DFT results

Formula; Symmetry; System; Functional; Np IS vs. NpAl2 [mm/s]
NpEuN3; Imma, no. 74; 237Np Mössbauer parameters; r²SCAN; -58
NpY3Li4Te8; R-3m, no. 166; 237Np Mössbauer parameters; r2SCAN+rVV10; 22
NpBeBaS4; P21/m, no. 11; 237Np Mössbauer parameters; r²SCAN; 1
NpBa2O5; C2/c, no. 15; 237Np Mössbauer parameters; r²SCAN; -60
CdNpBr6; C2/m; 237Np Mössbauer spectrum; r2SCAN+rVV10; -2
NpDyPo4; Imm2, no. 44; 237Np Mössbauer parameters; r2SCAN+rVV10; 20
Np2AgLiO2Te2; P-4m2, no. 115; 237Np Mössbauer parameters; r²SCAN; 26
NpGaInCl6; P42nm, no. 102; 237Np Mössbauer parameters; r²SCAN; -3
Rb3LiNp3Se8; R-3m; 237Np Mössbauer spectrum; r2SCAN+rVV10; 0.00